{"formula": "Cl1 H1 Lu1", "sg": "R-3m", "xc": "HSE06+SOC", "undoped Seebeck coefficient with scattering by density of states (300 K) [μV/K]": 56, "undoped Seebeck coefficient with scattering by density of states (600 K) [μV/K]": 101, "undoped Seebeck coefficient with scattering by density of states (900 K) [μV/K]": 96}
{"formula": "Ca4 N1 P1 Se1", "sg": "Cmcm", "xc": "HSE06+SOC", "undoped Seebeck coefficient with scattering by density of states (900 K) [μV/K]": -654}